Within r²SCAN+rVV10, hexagonal Y(OH)3 is found to have a mass density of 3.91 g/cm3, an E_compound − E_competing phases of -28 meV atom⁻¹ and a cohesive energy of 4.99 eV/atom. As measured, it has a density of 3.81 g/cm³ (hexagonal).